When YPtSn (#189) is calculated with DFT-r2SCAN, the high-energy cut-off of the phonon spectrum is 24 meV.
When anti-CdI2-type Ti2O is calculated with DFT-r2SCAN, the high-energy cut-off of the phonon spectrum is 65 meV.